DFT results

Within PBEsol, the (110) surface of Co4Pt5Ni (P4/mmm) (7.5 Å film) is found to have a work function of 5.3 eV. RbCdSbBr5Cl (P1) was studied in PBEsol (remark: doubtful), where its mean electron mass equals 1.06 electron masses. S substituting for O (site 8 of 9) in Ba2Ru7O18 (P-1) (1 in 18) was studied in r2SCAN (remark: doubtful), where its lattice constant a equals 6.859 Å, its lattice constant b equals 7.187 Å, its lattice constant c equals 7.612 Å, its mean distance from the doped site to its 2 nearest neighbours equals 2.269 Å and its change in volume per atom equals 3.227 %. Within HSE06, ZrGeO₄ (010) (No. 14) (9.3 Å thin film) is found to have an electron affinity of 4.1 eV. A neutral vacant La site in LaPtAlSi₂ (No. 107) (45-atom supercell) was studied in PBEsol, where its density of states within about 0.4 eV of the Fermi level equals 0.330 states/eV per atom. Within HSE06, the (110) surface of PtNi5 (P4/mmm) (5.5 Å film) (remark: doubtful: the run may have ended in a false, metastable or unconverged electronic or spin state) is found to have a net moment of 0.8 μB per atom. Within PBEsol, CaPt₂ (101̄0) (No. 194) (13.9 Å thin film) is found to have a work function of 3.4 eV. MgZrCo₂ (110) (No. 225) (8.6 Å thin film) was studied in LDA, where its work function equals 4.3 eV.